Simulation summary

Compound, System, Method, Remark, ⁷¹Ga quadrupole coupling constant (C_Q) [MHz], Quadrupolar asymmetry
amorphous In-Ga mixed oxide with a molar In-to-Ga ratio of 1:1, "Ga atom (bonded to 5 O at 1.86 to 2.08 Å) (the higher in coupling of 2 such), pristine structure from quench run 6", DFT (r2SCAN), such values missed their lab check; a learned potential made the glass, 24.5, 0.09